Simulation summary

| compound | symmetry | theory | ΔE_f [eV per atom] |
|---|---|---|---|
| NaTl₃Mn₂Br₉ | P3̄m1, trigonal | r²SCAN+U+rVV10 | -1.08 |
| Ba₂Fe₃O₈ | P1̄, triclinic | r²SCAN+U | -1.97 |
| YMg₄Ni₂ | P4₂/mnm, tetragonal | r2SCAN | -0.09 |
| Ag₂PbMnBr₈ | P2/m, monoclinic | r²SCAN+U+rVV10 | -0.69 |
| NaScTe₄ | P4/nbm, tetragonal | r²SCAN+rVV10 | -0.89 |
| Ca₃Pd₂Ga₉ | Immm, orthorhombic | r2SCAN | -0.60 |
| TlMg₄Mn₆O₁₅ | R32, rhombohedral | r²SCAN+U | -2.27 |
| Rb₂PdBi₂ | Cmcm, orthorhombic | r²SCAN+rVV10 | -0.46 |